{"compound": "InP(100)-(2×2), ending in P dimers with one H each", "system": "etch step *PH + HF(g) → F (on 2 In) + *PH-H (HF splitting its H-F bond), surface area of 1.39 nm² per cell", "method": "transition-state theory on RPBE//r2SCAN+rVV10", "remark": "not checked against measurements", "log10 of the rate of passing over the activation barrier in s⁻¹ per available site, gas reactant at 1 Torr, 25 °C": -5.2, "log10 of the rate of passing over the activation barrier in s⁻¹ per available site, gas reactant at 1 Torr, 250 °C": -1.8, "log10 of the rate of passing over the activation barrier in s⁻¹ per available site, gas reactant at 1 Torr, 600 °C": 0.1, "log10 of the surface reaction rate constant in s⁻¹ at 25 °C, from the adsorbed state": 1.7}
{"compound": "gaseous SiHFClI", "system": "name: chlorofluoroiodosilane", "method": "ωB97X-D3(BJ)", "θ(Cl–Si–I) [deg]": 110, "θ(F–Si–H) [deg]": 109, "θ(F–Si–I) [deg]": 109, "θ(H–Si–I) [deg]": 111}
{"compound": "amorphous SiO2 surface bearing 4.1 OH groups per nm²", "system": "reaction W(CO)6 → W(CO)5* + CO, 10 Pa gas pressure, 1.45 nm² cell", "method": "transition-state theory on optB88-vdW//r2SCAN+rVV10", "remark": "r2SCAN+rVV10 missed its lab check on sticking probabilities; one patch of a glass that a learned potential made; the slab has a lower form", "log10 of the site-normalised net rate (s⁻¹) at 150 °C, parallel reactions not considered": -5.3, "log10 of the site-normalised net rate (s⁻¹) at 250 °C, parallel reactions not considered": -4.4, "log10 of the site-normalised net rate (s⁻¹) at 350 °C, parallel reactions not considered": -3.8, "log10 of the site-normalised net rate (s⁻¹) at 450 °C, parallel reactions not considered": -3.3}
{"compound": "isolated neutral La–Ir atom pair", "system": "lowest electronic state located, positive if the negative end points away from Ir", "method": "scalar-relativistic r2SCAN", "electric dipole moment at an internuclear distance of 1.5 Å [D]": -5.74, "electric dipole moment at an internuclear distance of 1.6 Å [D]": -5.77, "electric dipole moment at an internuclear distance of 1.8 Å [D]": -5.92, "electric dipole moment at an internuclear distance of 2 Å [D]": -6.29}
{"compound": "gas-phase dissociative ionization e⁻ + ZrCpH2 → ZrH2 + Cp⁺ + 2 e⁻", "method": "ωB97M-V//ωB97X-D3(BJ)", "remark": "not checked against measurements", "thermodynamic energy threshold E_thr at 0 K [eV]": 13.03}
{"compound": "amorphous WO3 with 4.1 OH per nm² (a model of tungsten's native oxide)", "system": "inhibitor layer of butylphosphonic acid (bound by BuPO3H2 + OH* → PC4H10O3* + H2O), 1.46 nm² cell", "method": "r2SCAN+rVV10", "remark": "this method missed its lab check on layers' densities and losses; one more molecule would fit; one patch of a glass that a learned potential made", "saturation coverage, until sites run out or further molecules gain over 0.6 eV less than the first [molecules per nm²]": 1.4}
{"compound": "the aqueous cleavage of the Ge-Sn bond of Ge(OH)3-SnH3 (a cluster model of GeSn) by HF", "system": "3 further explicit waters, etchant at 1 mol/L, associative path", "method": "LC-ωPBE-D3(BJ)/SMD//B3LYP-D4", "remark": "this method missed its lab check", "Gibbs free energy of association of the separated reactants into the reactant complex at 25 °C [kJ mol⁻¹]": 21.2, "Gibbs energy of activation Δ‡G for TS1 measured from the isolated reactants (formation of the Ge-F bond, 25 °C) [kJ mol⁻¹]": 61.0, "relative Gibbs energy of intermediate 1 (adduct, 25 °C, separated reactants = 0) [kJ mol⁻¹]": 53.7, "ΔG(IM2) relative to isolated reactants (bond cleaved, new group on central atom, T = 25 °C) [kJ mol⁻¹]": 139.8, "Gibbs energy ΔG of transition state 3 (hydrogen transfer step) with respect to infinitely separated reactants at 25 °C [kJ mol⁻¹]": 141.7, "ΔG of the product complex vs. separated reactants (25 °C) [kJ mol⁻¹]": 34.2}
{"compound": "CoSi", "space_group": "P213", "system": "free-standing 0.44 nm thick (100) film, 8 atomic layers, both faces Co/Si-terminated and cut 1.32 Å above the next Co/Si layer", "method": "r²SCAN", "remark": "magnetic here, unlike the bulk, perhaps spuriously; functionals differ widely on its moments", "density of states at the Fermi level [states/(eV atom)]": 0.211}
{"compound": "amorphous In-Ga oxide (In:Ga = 2:1)", "system": "Ga atom (bonded to 5 O at 1.90 to 2.04 Å), defect-free, quenched sample 2", "method": "r²SCAN", "remark": "such values missed their lab check; a learned potential made the glass", "C_Q (e²qQ/h) of ⁷¹Ga [MHz]": 19.1, "quadrupolar asymmetry parameter ηQ": 0.67}
{"compound": "amorphous In-Ga oxide (In:Ga = 3:1)", "system": "Ga atom (bonded to 5 O; to 4 O without the defect; 3.73 Å from the defect) at an O vacancy (charge 0; the missing O was bonded to 3 In and 1 Ga; nearest metals Ga at 1.5 Å, In at 1.8 Å, In at 2.4 Å, In at 3.3 Å and Ga at 3.3 Å)", "method": "LAK on r2SCAN geometries", "remark": "such values missed their lab check; a learned potential made the glass", "C_Q (e²qQ/h) of ⁷¹Ga [MHz]": -21.6}
{"compound": "wurtzite BeO", "space_group": "P6_3mc", "system": "hafnium dopant on a beryllium site, q = +2", "method": "PBEsol (partly with r2SCAN force constants) + T-matrix", "remark": "not checked against measurements; the defect's scattering is probably a little low; a weak resonance can come from the cell's size; rough, as a distortion around the defect is nearly unstable", "resonant frequency of phonon–defect scattering [THz]": 2.5}
{"compound": "OH adsorbed on hydroxylated monoclinic HfO2(-111), with 2.3 terminal OH, 2.3 bridging OH and 2.3 H2O per nm²", "system": "not dissociated, surface concentration 0.76E14 cm-2", "method": "HSE06-D3//r2SCAN+rVV10", "remark": "not checked against measurements", "binding energy to the surface (negative if bound) [eV]": -1.19}
{"compound": "an isolated pair of neutral Cl and Sc atoms", "system": "lowest electronic state found, classical scattering by the repulsive part of the potential, by centre-of-mass energy", "method": "scalar-relativistic PBE0", "remark": "not checked against measurements", "transport cross section at 100 eV [Å²]": 3.39, "transport cross section at 300 eV [Å²]": 1.97, "transport cross section at 1000 eV [Å²]": 0.909, "transport cross section at 3000 eV [Å²]": 0.399}
{"compound": "gaseous HN3", "system": "name: hydrazoic acid", "method": "ωB97M-V//ωB97X-D3(BJ)", "vertical ionization potential [eV]": 10.70, "adiabatic ionization energy (AIE) [eV]": 10.59}
{"compound": "the reaction cyclo[CH(SiH)CHCHCHCH]* → cyclo[CH(Si)CHCHCHCH]* + H* on Ni-terminated δ-Ni2Si(100) (axes b < a < c)", "method": "r2SCAN+rVV10//rev-vdW-DF2", "remark": "the same calculation in rev-vdW-DF2 missed its lab check", "ETS − EIS, with the adsorbed reactant as initial state [eV]": 0.07}
{"compound": "MoCl5 on the (0001) face of β-Si3N4 with surface densities of 6.0 nm⁻² F and 6.0 nm⁻² NH", "system": "not dissociated, surface concentration 0.67E14 cm-2", "method": "rev-vdW-DF2//r2SCAN+rVV10", "remark": "not checked against measurements", "binding energy to the surface (negative if bound) [eV]": -0.48}
{"compound": "bare (100) face of TiN", "system": "MoO2Br2 adsorbed, 10 Pa gas pressure, 1.16 nm² cell", "method": "transition-state theory on r2SCAN+rVV10", "remark": "not checked against measurements", "log10 θeq of the intact molecule at 250 °C, neglecting reactions": 0.0}
{"compound": "Al(acac)Cl2 adsorbed on Al-terminated θ-CuAl2(001)", "system": "acac: acetylacetonate", "method": "detailed balance with unit sticking on rev-vdW-DF2", "remark": "this method missed its lab check on binding energies; an adsorbate has partly split", "log10 of the rate constant for desorption in s⁻¹ at 200 °C": -2.1, "log10 of the rate constant for desorption in s⁻¹ at 300 °C": 1.6, "log10 of the rate constant for desorption in s⁻¹ at 400 °C": 4.2}
{"compound": "reaction of adsorbed MoCl with adsorbed H to give adsorbed Mo and adsorbed HCl on the Si-terminated (110) surface of Mo3Si", "method": "harmonic transition-state theory on rev-vdW-DF2", "remark": "this method missed its lab check on barriers", "log10 of the forward rate coefficient in s⁻¹ per surface site at 200 °C, for unit coverages of the reactants": -5.5, "log10 of the forward rate coefficient in s⁻¹ per surface site at 300 °C, for unit coverages of the reactants": -2.1, "log10 of the forward rate coefficient in s⁻¹ per surface site at 400 °C, for unit coverages of the reactants": 0.3, "log10 of the reverse rate constant in s⁻¹ at 300 °C, per site at unit coverages": 12.6}
{"compound": "isolated neutral Al–Cl atom pair", "system": "zero of energy at infinitely separated atoms, lowest electronic state obtained", "method": "scalar-relativistic MP2", "remark": "not checked against measurements", "energy relative to the separated atoms at R = 0.9 Å [eV]": 90.92, "energy relative to the separated atoms at R = 1 Å [eV]": 62.35, "energy relative to the separated atoms at R = 1.1 Å [eV]": 41.54, "energy relative to the separated atoms at R = 1.2 Å [eV]": 26.06, "energy relative to the separated atoms at R = 1.3 Å [eV]": 15.01, "energy relative to the separated atoms at R = 1.4 Å [eV]": 7.443}
{"compound": "a single Mo adatom on Rh(111) under 1.5% of biaxial tension", "method": "GGA-PBEsol", "remark": "the same calculation in r2SCAN+rVV10 missed its lab check on metal adatoms", "adsorption energy relative to the free atom (negative = bound) [eV]": -5.846}
{"compound": "AlN(0001), with NH2 on three in four of the top Al atoms and NH3 on the rest, carrying the product of N-H* + MoCl5 → N-MoCl4* + HCl", "system": "H2 adsorbed, 1.00 nm² cell", "method": "transition-state theory on optB88-vdW//r2SCAN+rVV10", "remark": "not checked against measurements; the polar slab has an unscreened field; the precursor's own reaction is doubtful", "decadic logarithm of the molecular desorption rate constant in s⁻¹ at 150 °C": 12.9, "decadic logarithm of the molecular desorption rate constant in s⁻¹ at 250 °C": 12.8, "decadic logarithm of the molecular desorption rate constant in s⁻¹ at 350 °C": 12.7, "decadic logarithm of the molecular desorption rate constant in s⁻¹ at 450 °C": 12.5}
{"compound": "aluminum-doped Hf0.5Zr0.5O2 in the polar Pca2_1 phase, Al on 6.25% of cation sites with compensating V_O on 1.56% of O sites", "system": "(001) film with εxx = εyy = -1% in the film plane, one quasirandom Hf15Zr15Al2O63 supercell, monodomain, index 1 for the long axis, index 3 for the polarization direction relative to fluorite", "method": "GGA-PBEsol", "remark": "not checked against measurements", "stiffness tensor element c11 [GPa]": 361, "stiffness tensor element c22 [GPa]": 387, "stiffness tensor element c33 [GPa]": 399, "stiffness tensor element c23 [GPa]": 140, "stiffness tensor element c13 [GPa]": 112, "stiffness tensor element c12 [GPa]": 157}
{"compound": "O-vacancy defect in a-In-Ga-Zn-O of metal composition In:Ga:Zn = 3:2:1 (atomic)", "system": "average over samples", "method": "HSE", "remark": "a learned potential made the glass; not checked against measurements", "long-range diffusion barrier relative to the most stable site, q = +2 [eV]": 1.38}
{"compound": "bare Co(0001)", "system": "bis(ethylcyclopentadienyl)ruthenium adsorbed on a full inhibitor layer of butanethiol (bound by BuSH → C4H9S* + ½ H2; 6.1 per nm²), less one molecule per cell,, 1.47 nm² cell, gas at 10 Pa", "method": "transition-state theory on optB88-vdW//r2SCAN+rVV10", "remark": "not checked against measurements; with estimated vibrations", "log10 θeq of the intact molecule at 250 °C, neglecting reactions": -8.0}
{"compound": "w-Al0.67Sc0.33N:La with La at 8.33% of cation sites", "system": "(0001) film, biaxial strain ε = -1%, one quasi-random cation arrangement in an Al28Sc16La4N48 cell", "method": "LDA", "remark": "not checked against measurements", "c-axis longitudinal acoustic velocity with piezoelectric stiffening [km s⁻¹]": 8.12}
{"compound": "an adatom of O on free-standing monolayer GeSe (puckered)", "method": "rev-vdW-DF2", "remark": "the same atoms are lower as another defect; an unsure charge correction; such values missed their lab check", "charge-state transition level (2−/0) referenced to the VBM [eV]": 0.83, "charge-state transition level (2−/0) under the CBM [eV]": 0.36, "ε(0/-2) − E_vac [eV]": -3.88}
{"compound": "formation of cyclo[C(CH3)CH2CH2CH2CH2]* and H* from cyclo[CH(CH3)CH2CH2CH2CH2]* on the Ir(211) facet", "method": "RPBE//rev-vdW-DF2", "transition-state level on the energy profile, with the gas-phase reactant as zero [eV]": 0.97}
{"compound": "H-terminated Si(100)-(2×1) (one H per dimer atom)", "system": "N atom (in C12H30HfN3; bonded to 2 C and Hf; one of 3 alike) of the adsorbed product of the step Si-H* + Hf(NEt2)4 → Si-Hf(NEt2)3* + HNEt2, areal coverage of 0.85 per square nanometer", "method": "r2SCAN on r2SCAN+rVV10 geometries", "remark": "the product may have lower forms", "net Bader charge of the nitrogen atom in the ground state [e]": -1.31, "q_Bader(N) with the core hole (hole charge included) [e]": -1.21, "Bader electrons gained by the adsorbate upon core-hole creation (overestimates the charge transfer)": 0.21}
{"compound": "gaseous SbI2", "system": "name: antimony diiodide", "method": "ωB97X-D3(BJ)", "ω_1 (harmonic, 3 modes in ascending order) [cm-1]": 67, "ω_2 (harmonic, 3 modes in ascending order) [cm-1]": 226, "ω_3 (harmonic, 3 modes in ascending order) [cm-1]": 228}
{"compound": "low-density amorphous InGaZnO4 (5.24 g/cm³)", "system": "Ga atom (bonded to 4 O; 3.94 Å from the defect) (the higher in coupling of 2 such) at interstitial H (charge +1; as a hydroxyl; nearest metals Zn at 2.7 Å, Zn at 2.7 Å, Zn at 2.7 Å, Zn at 3.5 Å and In at 3.8 Å)", "method": "r²SCAN", "remark": "such values missed their lab check; a learned potential made the glass", "C_Q (e²qQ/h) of ⁷¹Ga [MHz]": 10.7, "quadrupolar asymmetry parameter ηQ": 0.81}
{"compound": "amorphous In-Ga-Zn oxide (In:Ga:Zn = 1:1:2)", "system": "Ga atom (neighbours O at 1.79, 1.82 and 1.84 Å; nearest metal Ga at 2.90 Å; 2.04 Å from the defect) at an O vacancy (charge +1; the missing O was bonded to 2 Ga and 1 Zn; nearest metals Ga at 1.6 Å, Ga at 2.0 Å, Zn at 2.3 Å, Zn at 3.5 Å and Ga at 3.6 Å)", "method": "LAK on r2SCAN geometries", "remark": "a learned potential made the glass; this form is never the stable one in HSE06", "site-projected s spin magnetisation (PAW sphere) [electrons]": 0.007, "l = 1 projected spin population in the atom's PAW augmentation sphere [electrons]": 0.028, "d-orbital spin population in the atom's PAW sphere [electrons]": 0.013}